Computed values

HfSi2O6 (C2/c) was studied in r2SCAN, where its ρ equals 4.82 g/cm3, its energy relative to the most stable decomposition products equals 50 meV atom⁻¹ and its cohesive energy equals 6.90 eV/atom. SrAuIn4 (Cmcm) was studied in r2SCAN, where its ρ equals 8.03 g/cm3, its energy relative to the most stable decomposition products equals 12 meV atom⁻¹, its cohesive energy equals 2.94 eV/atom and its DOS at the Fermi level equals 0.27 per eV per atom. ScSe5 (Cmcm) was studied in r2SCAN, where its ρ equals 4.52 g/cm3, its energy relative to the most stable decomposition products equals 130 meV atom⁻¹, its cohesive energy equals 3.47 eV/atom and its DOS at the Fermi level equals 0.23 per eV per atom. Within r2SCAN, TiW7 (P4/mmm) is found to have a ρ of 17.50 g/cm3, an energy relative to the most stable decomposition products of 0 meV atom⁻¹, a cohesive energy of 7.62 eV/atom and a DOS at the Fermi level of 0.35 per eV per atom. Within r2SCAN, Zr4Zn2In5 (P2/m) is found to have a ρ of 7.74 g/cm3, an energy relative to the most stable decomposition products of 13 meV atom⁻¹, a cohesive energy of 3.82 eV/atom and a DOS at the Fermi level of 0.28 per eV per atom. Nb5Se4 (I4/m) was studied in r2SCAN, where its ρ equals 7.60 g/cm3, its energy relative to the most stable decomposition products equals 12 meV atom⁻¹, its cohesive energy equals 5.50 eV/atom and its DOS at the Fermi level equals 0.53 per eV per atom. Ca5Hg3 (I4/mcm) was studied in r2SCAN, where its ρ equals 5.43 g/cm3, its energy relative to the most stable decomposition products equals 8 meV atom⁻¹, its cohesive energy equals 1.96 eV/atom and its DOS at the Fermi level equals 0.80 per eV per atom. Within r2SCAN, La3Pb (Pm-3m) is found to have a ρ of 7.88 g/cm3, an energy relative to the most stable decomposition products of 14 meV atom⁻¹, a cohesive energy of 4.14 eV/atom and a DOS at the Fermi level of 1.10 per eV per atom.